compound	system	functional	remark	result
O at the Σ5 (310)[001] symmetric tilt grain boundary in fcc Rh	interstitial, 4.38 solute atoms per nm²	LAK + Landauer transport	the same calculation in r2SCAN missed its lab check on pure metals' clean boundaries; the solute changed the boundary's structure; the functionals differ widely on the added resistance; may not be converged	solute contribution to the specific grain boundary resistance 0.060 fΩ m²; specific resistance 0.563 fΩ m²; mean probability of electron backscattering at the interface 57.3 %; Landauer G/A 1.018 ×10¹⁵ S/m²
P at the Σ3 (111)[1-10] symmetric tilt grain boundary in bcc W	interstitial, 1.44 solute atoms per nm²	PBEsol with spin–orbit coupling + Landauer transport	the same calculation in r2SCAN missed its lab check on pure metals' clean boundaries; the functionals differ widely on the added resistance; may not be converged	solute contribution to the specific grain boundary resistance -0.080 fΩ m²; specific resistance 1.37 fΩ m²; mean probability of electron backscattering at the interface 51.9 %; Landauer G/A 0.3801 ×10¹⁵ S/m²
Cl at the (11-22)[1-100] symmetric tilt boundary in hexagonal close-packed Ru	substituting for Ru, 1.06 solute atoms per nm²	r2SCAN + Landauer transport	this method missed its lab check on pure metals' clean boundaries; may not be converged	solute contribution to the specific grain boundary resistance 0.095 fΩ m²; specific resistance 0.486 fΩ m²; mean probability of electron backscattering at the interface 45.0 %; Landauer G/A 0.9245 ×10¹⁵ S/m²
O at the Σ9 (221)[1-10] symmetric tilt grain boundary in fcc Cu	interstitial, 2.61 solute atoms per nm²	PBEsol + Landauer transport	the same calculation in r2SCAN missed its lab check on pure metals' clean boundaries	solute contribution to the specific grain boundary resistance 0.27 fΩ m²; specific resistance 0.516 fΩ m²; mean probability of electron backscattering at the interface 37.0 %; Landauer G/A 0.7182 ×10¹⁵ S/m²
Cu substituting for Ni at the Σ3 (112)[1-10] symmetric tilt grain boundary in CsCl-type NiAl	2.49 solute atoms per nm²	LAK + Landauer transport	the same calculation in r2SCAN missed its lab check on pure metals' clean boundaries; may not be converged	solute contribution to the specific grain boundary resistance 0.011 fΩ m²; specific resistance 0.317 fΩ m²; mean probability of electron backscattering at the interface 24.9 %; Landauer G/A 0.7852 ×10¹⁵ S/m²
Zn at the symmetric Σ11 (113)[1-10] tilt GB in face-centered cubic Ir	substituting for Ir, 8.16 solute atoms per nm²	r2SCAN + Landauer transport	this method missed its lab check on pure metals' clean boundaries; may not be converged	solute contribution to the specific grain boundary resistance 0.423 fΩ m²; specific resistance 0.708 fΩ m²; mean probability of electron backscattering at the interface 59.1 %; Landauer G/A 0.8343 ×10¹⁵ S/m²
Zn substituting for Co at the Σ11 (113)[1-10] symmetric tilt grain boundary in fluorite CoSi2	1.07 solute atoms per nm²	PBEsol + Landauer transport	the same calculation in r2SCAN missed its lab check on pure metals' clean boundaries; may not be converged	solute contribution to the specific grain boundary resistance 0.37 fΩ m²; specific resistance 2.25 fΩ m²; mean probability of electron backscattering at the interface 64.5 %; Landauer G/A 0.2874 ×10¹⁵ S/m²
oxygen interstitial at the 40.5° asymmetric Σ23 grain boundary (5 -14 3)/(-5 -13 6) in body-centered cubic molybdenum	site ranked 82 of 86 from the most stable by a learned potential, 0.66 solute atoms per nm²	PBEsol + Landauer transport	the same calculation in r2SCAN missed its lab check on pure metals' clean boundaries	solute contribution to the specific grain boundary resistance 0.072 fΩ m²; specific resistance 0.964 fΩ m²; average electron reflection coefficient, incident from the (5 -14 3) grain 55.0 %; average electron reflection coefficient, incident from the (-5 -13 6) grain 54.5 %; Landauer G/A 0.5682 ×10¹⁵ S/m²
Cl substituting for Sc at the Σ3 (112)[1-10] symmetric tilt grain boundary in L12 Al3Sc	1.22 solute atoms per nm²	r2SCAN + Landauer transport	this method missed its lab check on pure metals' clean boundaries; may not be converged	solute contribution to the specific grain boundary resistance 0.14 fΩ m²; specific resistance 1.92 fΩ m²; mean probability of electron backscattering at the interface 51.9 %; Landauer G/A 0.2701 ×10¹⁵ S/m²
interstitially C-doped (111) twin boundary in MnP-type NiSi	0.88 solute atoms per nm²	LAK + Landauer transport	the same calculation in r2SCAN missed its lab check on pure metals' clean boundaries; may not be converged	solute contribution to the specific grain boundary resistance -0.090 fΩ m²; specific resistance 1.53 fΩ m²; mean probability of electron backscattering at the interface 48.2 %; Landauer G/A 0.3143 ×10¹⁵ S/m²
interstitial H at the Σ5 (310)[001] symmetric tilt grain boundary in CsCl-type RuAl	1.18 solute atoms per nm²	LAK + Landauer transport	the same calculation in r2SCAN missed its lab check on pure metals' clean boundaries	solute contribution to the specific grain boundary resistance -0.22 fΩ m²; specific resistance 2.34 fΩ m²; mean probability of electron backscattering at the interface 75.3 %; Landauer G/A 0.3215 ×10¹⁵ S/m²
interstitial F at the (112)[1-10] symmetric tilt grain boundary in C11b MoSi2	1.22 solute atoms per nm²	r2SCAN + Landauer transport	this method missed its lab check on pure metals' clean boundaries; may not be converged; sensitive to the cell, as the crystal has few channels	solute contribution to the specific grain boundary resistance -5.8 fΩ m²; specific resistance 9.00 fΩ m²; mean probability of electron backscattering at the interface 53.9 %; Landauer G/A 0.05991 ×10¹⁵ S/m²